Calculated properties

compound & case & functional & remark & quadrupole coupling C_Q of ¹⁷O [MHz] \\
\hline
amorphous InGaZnO4 & O atom (bonded to 1 In, 1 Ga and 1 Zn; 2.89 Å from the defect) at an O vacancy (charge +2; the missing O was bonded to 1 In, 1 Ga and 1 Zn; nearest metals In at 2.2 Å, Ga at 2.4 Å, Zn at 2.7 Å, Zn at 2.8 Å and In at 3.2 Å) & LAK on r2SCAN geometries & such values missed their lab check; a learned potential made the glass & 3.62 \\
a-In–Ga–Zn–O with cation ratio In:Ga:Zn = 4:2:3 & O atom (bonded to 3 In and 1 Zn at 2.08 to 2.37 Å), pristine structure from quench run 2 & LAK on r2SCAN geometries & such values missed their lab check; a learned potential made the glass & 3.23 \\